Q: What does HSE give for an O vacancy near the interface of amorphous Al2O3 on bixbyite In2O3(001) (4.8 Å into the bixbyite In2O3 from interface 2, at a site bonded to 4 In) (remark: one site in one model; not converged with the cell's size; this method missed its lab check)?
A: The transition level above valence band of bixbyite In2O3 (+2/+1) is 2.44 eV, the transition level below conduction band of bixbyite In2O3 (+2/+1) is 0.16 eV, the transition level above valence band of amorphous Al2O3 (+2/+1) is 2.03 eV, the transition level below conduction band of amorphous Al2O3 (+2/+1) is 3.41 eV, the transition level above valence band of bixbyite In2O3 (+1/0) is 2.47 eV and the transition level below conduction band of bixbyite In2O3 (+1/0) is 0.13 eV.